DFT results

Compound	Case	Method	Remark	−E_form per atom of the adsorbed cluster, relative to isolated adatoms (positive = stable) [eV]	Energy to remove one atom from the cluster as an isolated adatom [eV]	ΔE per atom relative to bulk metal [eV]	Average energy per atom needed to remove all atoms of the cluster from the surface to vacuum as free atoms [eV]
Ir cluster with 3 atoms on Ir(111)	most stable configuration found, no reaction with the surface	RPBE	the same calculation in r2SCAN+rVV10 missed its lab check	0.58	1.06	1.23	5.30